Calculated properties

At the PBEsol level, FeCo3Ni3Ge in P4mm (uniaxial strain ∥ [100]: -3.6%) shows a net magnetization of 0.9 Bohr magnetons per atom.

According to r2SCAN, PtMn in P4/mmm (remark: not the ground state) has a net magnetization of 2.3 Bohr magnetons per atom.

At the PBE level, CoZn5O6 in P3m1 shows a net magnetization of 0.3 Bohr magnetons per atom.

According to PBEsol, K3CrF7 in P4/mbm (ferromagnetically ordered) has a net magnetization of 0.2 Bohr magnetons per atom.